| Compound | Space group | Case | Theory | Net spin on the atom (in its Voronoi cell) [electrons] |
|---|---|---|---|---|
| diamond cubic Si | Fd-3m | Au on Si's site next to In on Si's site, charge -1, spin 1/2, about Cs symmetry, nucleus: Si with 3 Si at 2.32 to 2.36 Å and 1 Au at 2.38 Å, with the most spin, mean of 2 alike | DD-PBE0 on HSE06 geometries | 0.167 |
| 4H-carborundum | - | Si(C)–Mg(Si) complex, 4H polytype, charge +3, spin 1/2, on the quasi-cubic site of C and the quasi-cubic site of Si, about Cs symmetry, nucleus: Si with 3 C at 1.86 to 1.89 Å, 3.25 Å from the atom with the most spin | r²SCAN on HSE06 geometries | -0.029 |